Simulation summary

Rb2VF5 (P4/mmm) | r2SCAN+U | maximum local magnetic moment: 1.52 Bohr magnetons | saturation magnetisation μ_0M_s: 0.00 T | energy of the lowest non-ferromagnetic order relative to the ferromagnetic state: -13 meV per magnetic atom
BaMnPdAs2 (P4/mmm) | DFT (PBE) | maximum local magnetic moment: 3.49 Bohr magnetons | saturation magnetisation μ_0M_s: 0.00 T | absolute value of the spin polarization at EF: 0.0 % | energy of the lowest non-ferromagnetic order relative to the ferromagnetic state: -345 meV per magnetic atom
ScMnCo2Si2 (P2_1/m) | r2SCAN meta-GGA | maximum local magnetic moment: 3.58 Bohr magnetons | saturation magnetisation μ_0M_s: 0.00 T | absolute value of the spin polarization at EF: 0.0 % | energy of the lowest non-ferromagnetic order relative to the ferromagnetic state: -15.6 meV per magnetic atom
MnFe4Ir8 (Cm) | r2SCAN meta-GGA | maximum local magnetic moment: 3.42 Bohr magnetons | saturation magnetisation μ_0M_s: 0.18 T | absolute value of the spin polarization at EF: 15 % | energy of the lowest non-ferromagnetic order relative to the ferromagnetic state: -55 meV per magnetic atom